crystal; space group; theory; formation energy per atom [eV/atom]
As6Co16SiTi6; Fm-3m, cubic; DFT-PBE; -0.45
O2SeSr3; I4/mmm, tetragonal; vdW-DF-cx; -2.55